Simulation summary

r²SCAN gives K₂MgMo₂O₈·2H₂O (No. 2) an effective hole mass along a direction 14° from the a axis of 5.3 mₑ, a hole effective mass at 16° from [111] of 9.7 mₑ and a hole effective mass at 2° from [011̄] of 40 mₑ.
r²SCAN gives AcBaF₈Rb₂ (No. 119) a mean local plus induced spin moment per F atom of 0.13 Bohr magnetons.
r²SCAN predicts that CoIrTa (No. 12) has a Co spin moment magnitude (with SOC) of 1.67 Bohr magnetons and a total spin magnetization with SOC of 1.43 μB per formula unit.
r2SCAN with spin–orbit coupling predicts that AlCoMnPd (No. 216) has a m_orb(Mn) for M ∥ a of 0.009 Bohr magnetons, a m_orb(Co) for M ∥ a of 0.038 Bohr magnetons and a m_orb(Pd) for M ∥ a of 0.015 Bohr magnetons.
r²SCAN predicts that IrRhV (No. 63) has a ΔHf of -0.4 eV per atom.
r²SCAN predicts that CaAg11Zn (C2/m) has a ħω_p of 6.10 eV, an RMS Fermi velocity of 9.51 ×10⁵ m/s, a product of electrical resistivity ρ and carrier mean free path λ of 13.3 ×10⁻¹⁶ Ω m², a minimum plasma energy ħω_p of 5.50 eV, a maximum plasma energy ħω_p of 6.49 eV and a product of resistivity and electron mean free path along the most favourable axis of 12.3 ×10⁻¹⁶ Ω m².
r²SCAN predicts that Co₃RuY₂ (No. 166) has a ρ of 7.76 g/cc.
r²SCAN predicts that CuNiSe2 (P-1) has a L* of 74, an a* of -1, a colour coordinate b* of 9 and a C*ab of 9.
r²SCAN gives CuHfZnZr (No. 99) a ħω_p of 2.82 eV, an RMS Fermi velocity of 2.73 ×10⁵ m/s, a product of electrical resistivity ρ and carrier mean free path λ of 20.3 ×10⁻¹⁶ Ω m², a minimum plasma energy ħω_p of 2.71 eV, a maximum plasma energy ħω_p of 3.04 eV and a product of resistivity and electron mean free path along the most favourable axis of 18.3 ×10⁻¹⁶ Ω m².
r²SCAN gives Ga₂Mg₆Ru (No. 189) a real part of the dielectric function at 633 nm of -11 and an imaginary permittivity ε″ at 633 nm of 25.
r²SCAN predicts that AlAuSc (No. 189) has a bulk elastic modulus of 116 GPa.
r2SCAN+rVV10 predicts that Br₄LiNaSn (No. 74) has an E_above_hull of 37 meV atom⁻¹, an E_coh of 3.07 eV per atom, a ρ of 3.78 g/cc and a heat of formation with spin-orbit effects included of -1.323 eV per atom.
r²SCAN gives CaMg₈Zn₄ (No. 139) a 3d orbital population per Zn atom (occupied states) of 10 and a normalized first moment of the occupied Zn 3d projected density of states about EF of -7.54 eV.
r2SCAN+U gives CuMn4O8 (C2/m) an electron effective mass at 4° from the c axis of 1.2 mₑ, a conduction-band effective mass along b of 4.6 mₑ and an electron effective mass at 4° from the normal to the bc plane of 11 mₑ.
r²SCAN gives Au₂Rb₂Sn (No. 15) a real part of the dielectric function at 633 nm of -0.99 and an imaginary permittivity ε″ at 633 nm of 13.
r2SCAN+rVV10 gives AgCaI₄Li (No. 74) a principal EFG component Vzz at the Ca site of -0.57 ×10²¹ V/m², a (Vxx − Vyy)/Vzz at the Ca site of 0.09, a magnitude of e²qQ/h at the Ca site of 0.560 MHz and a highest zero-field quadrupole resonance frequency of the Ca nuclei of 0.120 MHz.
r²SCAN predicts that B₅H₂K₃O₁₀ (No. 43) has an atomic volume of 13 Å³/atom.
r2SCAN+rVV10 predicts that Ba₃MnS₆Y (No. 167) has a magnetic moment of 0.4 Bohr magnetons per atom.
r2SCAN+rVV10 predicts that Pt₂Rb₂RhS₄ (No. 69) has a magnetic moment of 0.0 Bohr magnetons per atom.
r²SCAN predicts that BaHO₄RbSi (No. 4) has a principal EFG component Vzz at the Rb site of 4.22 ×10²¹ V/m², a (Vxx − Vyy)/Vzz at the Rb site of 1, a magnitude of e²qQ/h at the Rb site of 13.6 MHz, a highest zero-field quadrupole resonance frequency of the Rb nuclei of 7.86 MHz, a principal EFG component Vzz at the Ba site of -13.6 ×10²¹ V/m² and a (Vxx − Vyy)/Vzz at the Ba site of 0.58.
r²SCAN gives cubic double perovskite Ba₂CaO₆Os an elastic constant C11 of 220 GPa, an elastic constant C12 of 77.1 GPa and an elastic constant C44 of 55.5 GPa.
r²SCAN gives AgCaGe (No. 44) a Fermi-level DOS projected onto Ca 3d orbitals (per eV per Ca atom) of 0.33, a Fermi-level DOS projected onto Ag 4d orbitals (per eV per Ag atom) of 0.031, a Fermi-level DOS projected onto Ge 4s orbitals (per eV per Ge atom) of 0.032 and a Fermi-level DOS projected onto Ge 4p orbitals (per eV per Ge atom) of 0.21.
r²SCAN gives BaCF₂O₃Zn (No. 176) a shear modulus of elasticity of 35.2 GPa, a Young's modulus of 90.4 GPa, a Poisson's ratio of 0.29, a ρ of 4.99 g/cc, a bulk modulus (K) of 66.1 GPa and an AU of 0.25.
r²SCAN gives InNbB2O6 (Pmn21) a ρ of 3.83 g/cc.